DFT results

- amorphous SiOC (9 at.% C, no H, modeled as Si42C10O64), reaction Si-C + H2O → Si-OH + H-C of one molecule with one Si-C bond, for cleavage of one typical Si–C bond of length 1.89 Å, Si center bound to 2 O and 2 C, departing C bound to 4 Si, angles at C of 84°, 103° and 112° to the bond: r²SCAN on r²SCAN+rVV10 geometries (remark: not checked against measurements; the glass is a bond-switching model) ΔE(free molecule + empty glass → pre-reaction complex) 0.23 eV
- amorphous oxide of In and Zn in the atomic ratio 2:1, In atom (neighbours O at 2.07, 2.11, 2.13, 2.21, 2.24 and 2.35 Å; nearest metal Zn at 3.06 Å; 2.6 Å from the defect) at interstitial H (charge +1; as a hydroxyl; nearest metals Zn at 2.3 Å, In at 2.6 Å, In at 2.6 Å, Zn at 2.6 Å and In at 2.9 Å): LAK ΔSCF on r²SCAN geometries (remark: not checked against measurements; a learned potential made the glass; without the cell's charged background, about 0.2 eV higher per unit of positive charge) indium 3d core-level binding energy minus its mean value in the film without defects -0.23 eV
- elementary step CCHC(C)O* + * → CHC* + CCO* on Ru(10-11): rev-vdW-DF2 (remark: not checked against measurements) reaction energy with each species adsorbed separately -0.35 eV
- gaseous Cr(PF3)5: PBE0-D3(BJ) singlet → triplet spin-state energy ΔE 31.3 kJ mol⁻¹
- gas-phase oxidative addition Ru(PhEt) + H2 → RuH2(PhEt), PhEt: ethylbenzene: PW6B95-D3(BJ)//ωB97X-D3(BJ) (ωB97X-V for some structures) (remark: the same calculation in ωB97M-V missed its lab check on activation energies; DFT didn't confirm the whole path) enthalpy of the activated complex at 298 K relative to the separated-reactant asymptote (triplet route, elementary step 2 of 2) -51.7 kJ mol⁻¹
- dissociation of adsorbed MoON into adsorbed MoO and N on Mo/N-terminated β-Mo2N(001): optB88-vdW//rev-vdW-DF2 (remark: the same calculation in rev-vdW-DF2 missed its lab check) intrinsic activation energy of the surface step, from the adsorbed reactant 1.11 eV
- aqueous cleavage of the Si-O bond of Si(CH2Cl)(OH)2-OSiH3 (a cluster model of a low-k film or a silane's monolayer) by water, associative route in pure H₂O, 3 explicit waters in addition to the reactants: PBE0-D3(BJ)/SMD//B3LYP-D4 (remark: this method missed its lab check; the change with temperature is unreliable) log₁₀(k_TST/s⁻¹) per bond (pure H₂O, 80 °C) -1.4, log₁₀(k_TST/s⁻¹) per bond (pure H₂O, 160 °C) -0.6
- amorphous In2O3 containing an H_i defect, 180-atom model no. 6, EF = E_CBM, chemical potential from ½H2: r²SCAN (remark: a learned potential made the glass; not checked against measurements; the trap may ionise in a larger cell; includes a lasting rearrangement of the glass) defect formation energy at the lowest-energy site (q = -1, OH beside two trapped electrons) 0.82 eV